| crystal | space group | case | method | remark | result |
|---|---|---|---|---|---|
| Nb4WGe3 | I4/mcm | (100) surface, 10.0 Å film | DFT-PBEsol | - | surface energy 2.63 J/m2 |
| Ni<sub>2</sub>SnSb | P-6m2, #187 | neutral Vac<sub>Sn</sub>, 32-atom cell, chemical potentials of the pure elements | optB86b-vdW | doubtful: it includes the strain energy of another functional's geometry | formation energy 2.67 eV |
| Ca<sub>2</sub>MgO<sub>3</sub> | Immm, #71 | - | DFT-PBEsol | - | formation energy -2.87 eV/atom |
| NiCu<sub>2</sub>Zn<sub>3</sub> | P4/mmm, #123 | - | PET-OMat-S (machine-learned potential) | - | shear modulus (Hill average) 43.64 GPa; Young's modulus (Hill average) 116.9 GPa; elastic constant C11 175.3 GPa; elastic constant C12 77.80 GPa; elastic constant C13 111.9 GPa; elastic constant C33 136.8 GPa |